Computed values

reaction Ir(EtCp)(cod)* → Ir(cod)* + (EtCp)* on Ir(111) precovered with 1.2 (EtCp) per nm², 1.61 nm² cell, cod: 1,5-cyclooctadiene; RPBE//rev-vdW-DF2 (remark: the barrier may be too high, as the path starts above the reactants' lowest state; any barrier to entering the layer is left out; the saddle is mainly another motion than the bond's breaking); apparent activation barrier, referenced to the gas-phase reactant 2.38 eV